At the r²SCAN+rVV10 level, BaGdAuSe3 in Cmcm shows an E_form of -1.74 eV per atom. At the r2SCAN level, Ca2Au3Ga4Sb in P-4m2 shows an E_form of -0.53 eV per atom. As measured, CdS (greenockite, P63mc) has a formation enthalpy of -161.9 kJ/mol (298.15 K). At the r²SCAN+rVV10 level, CdS in R3m shows an E_form of -0.78 eV per atom. According to r²SCAN+rVV10, CsRbAgP in Ama2 has an E_form of -0.42 eV per atom. According to r2SCAN, AgIn8Ga2 in Immm has an E_form of 0.06 eV per atom. When AuIn (phase not stated) is measured, the formation enthalpy is -10.8 kcal/mol (298.15 K). At the r2SCAN level, AuIn in Cmcm shows an E_form of -0.27 eV per atom. At the r2SCAN level, BaGe5 in Imma shows an E_form of -0.19 eV per atom. At the r2SCAN level, Mg4InBi in P4/mmm shows an E_form of -0.19 eV per atom. According to r²SCAN+rVV10, C6H10O2S in Pnma has an E_form of -0.23 eV per atom. According to r²SCAN+rVV10, KBaNbSe4 in P21/m has an E_form of -1.50 eV per atom. At the r²SCAN+rVV10 level, Dy4N2Te3 in P21/c shows an E_form of -1.85 eV per atom. At the r²SCAN+U+rVV10 level, LiTlFe2Cl8 in C2/m shows an E_form of -1.23 eV per atom. At the r²SCAN+rVV10 level, LiInHfCl6 in P-31c shows an E_form of -1.91 eV per atom. According to r2SCAN, Ti3TlC in Pm-3m has an E_form of -0.53 eV per atom. At the r2SCAN level, AuGa in Pnma shows an E_form of -0.22 eV per atom. At the r²SCAN+rVV10 level, TlZnInCl4 in P21/m shows an E_form of -1.26 eV per atom. At the r2SCAN level, Bi2AmO4At in P4/mmm shows an E_form of -1.85 eV per atom. At the r2SCAN level, ZrCoBN in P4/nmm shows an E_form of -1.07 eV per atom. According to r2SCAN, CaYNi2 in Amm2 has an E_form of -0.20 eV per atom. According to r2SCAN, Ti5CoPd4 in Pmm2 has an E_form of -0.47 eV per atom. According to r2SCAN, NbNi6In in P4/mmm has an E_form of -0.20 eV per atom. According to r2SCAN, YCoAsH in P4/nmm has an E_form of -0.83 eV per atom. According to r2SCAN, Ta2MoIr in P4/mmm has an E_form of -0.45 eV per atom. At the r2SCAN level, ScHf3Ni12 in P4/mmm shows an E_form of -0.46 eV per atom.